Within r2SCAN+rVV10, wurtzite AlN with Ca on 12.5% of the cation sites and Sn on 12.5% of the cation sites (stress-free, one quasi-random Al36Ca6Sn6N48 cell, single domain) (remark: not checked against measurements) is found to have an e33 piezoelectric coefficient of 1.52 C/m², an e31 piezoelectric coefficient of -0.62 C/m², an e15 piezoelectric coefficient of -0.36 C/m² and an e31,eff of a substrate-clamped thin film of -1.18 C/m².

Within HSE06 on r2SCAN geometries, an In atom (neighbours O at 2.12, 2.13, 2.18 and 2.32 Å; nearest metal Ga at 2.97 Å; 1.69 Å from the defect) with the most spin in its sphere at an O vacancy holding one H (charge 0; as H on metal; the missing O was bonded to 1 In, 1 Ga and 1 Zn; nearest metals In at 1.7 Å, Zn at 2.2 Å, Zn at 3.2 Å, In at 3.4 Å and Ga at 3.4 Å) in InGaZnO4 (amorphous, low density, 4.75 g/cm³) (remark: not checked against measurements; a learned potential made the glass; this method's Ga and In couplings were 30 to 70% too small in two measured radicals; the isotropic part lacks core polarization; this form is never the stable one in HSE06) is found to have an A_iso(¹¹⁵In) of 5818 MHz, a principal ¹¹⁵In hyperfine coupling constant of least magnitude of 5716 MHz, a ¹¹⁵In hyperfine coupling tensor principal component (intermediate in magnitude) of 5719 MHz and a largest-magnitude principal value of the ¹¹⁵In hyperfine tensor of 6020 MHz.

Within RPBE on rescaled rev-vdW-DF2 geometries, the Sb_Si defect 3.0 Å beneath the Co/Si-terminated (100) surface of CoSi (remark: the same calculation in rev-vdW-DF2 missed its lab check on pure metals) is found to have a segregation energy relative to the equivalent site 4.4 Å below the surface (negative if this site is favored) of -0.16 eV.

Ti migration by the vacancy mechanism in NiAl (Pm-3m) (on Ni's site, paired with a vacancy of Ni) was studied in optB86b-vdW on r2SCAN geometries (remark: not checked against measurements; an upper bound; activation energies built on it missed their lab check), where its migration barrier in all three dimensions equals 2.55 eV and its highest saddle-point energy for solute jumps, relative to the most stable solute–vacancy pair equals 1.41 eV.

An O atom (bonded to 4 In; 3.62 Å from the defect) at interstitial H (charge +1; as a hydroxyl; nearest metals Ga at 2.3 Å, Ga at 2.3 Å, Ga at 2.5 Å, Ga at 2.9 Å and In at 3.2 Å) in amorphous InGaO_x (In/Ga = 1/1) was studied in LAK on r2SCAN geometries (remark: such values missed their lab check; a learned potential made the glass), where its ¹⁷O quadrupolar coupling constant C_Q equals 1.50 MHz.

dissociative electron attachment to gas-phase IrI2 yielding I⁻ and IrI was studied in CCSD(T)//ωB97X-D3(BJ) (remark: not checked against measurements), where its thermochemical threshold E_th(0 K) equals -0.17 eV.

Within rev-vdW-DF2, orthorhombic tungsten dichloride dioxide (#26) (remark: not checked against measurements; has imaginary modes) is found to have a harmonic free energy of formation at 200 °C from solid W and O2 gas at 1 bar and Cl2 gas at 1 bar of -1.401 eV atom⁻¹, a harmonic free energy of formation at 300 °C from solid W and O2 gas at 1 bar and Cl2 gas at 1 bar of -1.336 eV atom⁻¹ and a harmonic free energy of formation at 400 °C from solid W and O2 gas at 1 bar and Cl2 gas at 1 bar of -1.272 eV atom⁻¹.

The band of the umbrella of CH3 bonded to N (3 modes per cell) at the reacting site after the step O-H* + Hf(NEtMe)4 → O-Hf(NEtMe)3* + HNEtMe on alpha-cristobalite SiO2 (101) surface carrying 4.9 × 10¹⁴ single silanols/cm² (slab model with a cell area of 1.6 nm²) was studied in r2SCAN+rVV10 (remark: not checked against measurements; the product may have lower forms), where its infrared intensity I_⊥ (per cell, field perpendicular to the surface plane) equals 0.5 km/mol.

Within rev-vdW-DF2, the reaction WHCl5* + H* → WCl5* + H2* on W(110) (remark: this method puts whole depositions too far uphill; a pose with a barely broken bond is lower) is found to have a reaction energy at infinite separation of the adsorbed species of -0.26 eV.

Within r2SCAN+rVV10, the reaction Ru(chd)(CO)3 → Ru(chd)(CO)2* + CO* (Ru(chd)(CO)3 = tricarbonyl(1,3-cyclohexadiene)ruthenium) at a full inhibitor layer of butanal (bound by butanal → C4H7O* + ½ H2; 5.6 per nm²) on clean TiN(100) surface (1.78 nm² periodic slab model) (remark: not checked against measurements; a structure isn't fully relaxed; from a constrained structure, not a true saddle) is found to have an E_TS relative to the separated reactants of 4.75 eV and a transition-state energy difference between the inhibited and uninhibited surfaces (inhibited − uninhibited, each at its best site) of 5.68 eV.

Within LC-ωPBE-D3(BJ)/SMD//B3LYP-D4, the aqueous cleavage of the Si-Ge bond of SiH(GeH3)F-GeH3 (a cluster model of SiGe) by OH⁻ (3 further explicit waters, etchant at 1 mol/L, associative path) (remark: this method missed its lab check; the change with temperature is unreliable; rough, as its top isn't a saddle; ωB97M-V's barriers for Ge and SiGe are far above those from measured etch rates) is found to have a log10 of the Eyring rate constant per bond (s⁻¹) at 80 °C and 1 M etchant of 5.3.

The O-H pair (O_i–H_i) in silicon-I (q = -1) was studied in DFT (r2SCAN) (remark: such values missed their lab check; one k-point can split like atoms by about 0.3 eV; the frozen core may make Si's shifts 10 to 20% too large), where its Si 2p binding-energy shift from the defect-free crystal in the initial-state approximation (average of 3 atoms 4.0 Å from the defect center) equals -0.30 eV and its Si 2p binding-energy shift from the defect-free crystal in the initial-state approximation (average of 3 atoms 4.5 Å from the defect center) equals -0.41 eV.

Within transition-state theory on r2SCAN+rVV10 with PBEsol's prefactor, a single Rh adatom at an A step (with a square microfacet), with Ge in every second site of its edge, of Rh(111) (remark: this method missed its lab check on barriers; the adatom is metastable, as it's lower once it enters or rearranges the surface; the slab's magnetism may be an artefact; the added element's arrangement is assumed; only a scale, as the barrier is under 3 kT) is found to have a terrace site-to-site jump frequency per path at 250 °C of 1.9e+11 s⁻¹ and a terrace site-to-site jump frequency per path at 400 °C of 3.1e+11 s⁻¹.

Within PBEsol ΔSCF on r2SCAN+rVV10 geometries, an N atom (in H8NSi3; bonded to 3 Si, and to Al of the surface) of reacted trisilylamine (split into H8NSi3 (on Al and O) and H (on Al)) on clean (0001) face of Al2O3 in the alpha phase (adsorption density 0.73 nm⁻²) (remark: not checked against measurements; other products may be lower) is found to have a N 1s XPS peak shift in binding energy, referenced to N with 3 bonded Si neighbours in SiH3(NSi2H6) vapour of -1.22 eV.

Within DFT (r2SCAN), a Zn atom (neighbours O at 1.91, 1.99, 2.19, 2.22 and 2.39 Å; H at 2.02 Å; nearest metal Ga at 2.83 Å; 2.02 Å from the defect) at interstitial H (charge 0; as H on metal; nearest metals Zn at 1.7 Å, Zn at 2.0 Å, Zn at 3.0 Å, Zn at 3.2 Å and In at 3.3 Å) in a-In–Ga–Zn–O with cation ratio In:Ga:Zn = 1:1:4 (remark: a learned potential made the glass; the structure isn't a minimum in HSE06; this form is never the stable one in HSE06) is found to have a N_s↑ − N_s↓ in the atom's PAW sphere of -0.007 electrons, a p spin population ρ_p inside the atom's PAW sphere of 0.000 electrons and a local d spin magnetization in the PAW sphere of 0.033 electrons.

Within PBEsol on r2SCAN geometries, slip by 1/3[-12-10] on the (10-10) plane in hexagonal boron nitride (#186) (glide between the more closely spaced pair of atomic layers, 0.73 Å apart) (remark: not checked against measurements) is found to have an unstable stacking fault energy γ_usf with in-plane relaxation also allowed of 3409 mJ/m².